Q: What does optB88-vdW//rev-vdW-DF2 give for an adsorbed layer of CH3O on Al-terminated NiAl(100) (supercell area of 1.0 nm²) (remark: not checked against measurements; the surface itself rearranges; at best metastable in rev-vdW-DF2; may be far too high, as forms that rebuild the surface were set aside)?
A: The mean formation energy per adsorbate (13.1 per nm², against CH4(g), H2O(g) and H2(g)) is 0.15 eV.

Task: estimate the optB88-vdW//rev-vdW-DF2 result for OH adsorbed on Rh(100) (supercell area of 1.16 nm²) (remark: lies above a mixture of thinner and denser layers in rev-vdW-DF2).
Answer: mean formation energy per adsorbate (5.2 per nm², against H2O(g) and H2(g)) -0.54 eV and mean formation energy per adsorbate (8.6 per nm², against H2O(g) and H2(g)) -0.43 eV